Computed values

Within r2SCAN meta-GGA, tetragonal Ta$_2$MnRu [P4/mmm, no. 123] is found to have a formation energy from the elements of -0.23 eV/atom.

Within r²SCAN+rVV10, rhombohedral RbYSe$_2$ [R-3m, no. 166] is found to have a formation energy from the elements of -2.04 eV/atom.

monoclinic K$_2$PuHfTe$_4$ [P2/m, no. 10] was studied in r²SCAN+rVV10, where its formation energy from the elements equals -1.25 eV/atom.

triclinic CeTiV$_2$O$_6$ [P1, no. 1] was studied in r²SCAN+U, where its formation energy from the elements equals -3.00 eV/atom.

cubic HfIrPtZn [F-43m, no. 216] was studied in r2SCAN meta-GGA, where its formation energy from the elements equals -0.81 eV/atom.

monoclinic Hf$_4$C$_2$N [C2/m, no. 12] was studied in r2SCAN meta-GGA, where its formation energy from the elements equals -1.14 eV/atom.

Within r2SCAN meta-GGA, tetragonal Na$_3$LiTi$_2$F$_{12}$ [P-42$_1$c, no. 114] is found to have a formation energy from the elements of -3.48 eV/atom.

Within r²SCAN+U+rVV10, monoclinic KMnInCl$_4$ [P2$_1$/m, no. 11] is found to have a formation energy from the elements of -1.56 eV/atom.

hexagonal ScAl$_2$B$_6$ [P6/mmm, no. 191] was studied in r2SCAN meta-GGA, where its formation energy from the elements equals -0.34 eV/atom.

tetragonal Ta$_4$GaSi [P4/mcc, no. 124] was studied in r2SCAN meta-GGA, where its formation energy from the elements equals -0.47 eV/atom.

trigonal CaPtNpO$_6$ [P-31c, no. 163] was studied in r2SCAN meta-GGA, where its formation energy from the elements equals -2.34 eV/atom.

Within r2SCAN meta-GGA, triclinic CsNa$_2$Li$_4$B$_7$O$_{14}$ [P-1, no. 2] is found to have a formation energy from the elements of -2.51 eV/atom.

NaLiNi(PO4)F [P21/c] was studied in r²SCAN+U, where its formation energy from the elements equals -2.44 eV/atom.

Within r2SCAN meta-GGA, Nb3Fe8Al [P3m1] is found to have a formation energy from the elements of -0.07 eV/atom.

Within r²SCAN+rVV10, monoclinic Sr$_3$Au$_4$Bi$_2$ [C2/m, no. 12] is found to have a formation energy from the elements of -0.78 eV/atom.

Within r2SCAN meta-GGA, orthorhombic LaGa [P2$_1$2$_1$2$_1$, no. 19] is found to have a formation energy from the elements of -0.65 eV/atom.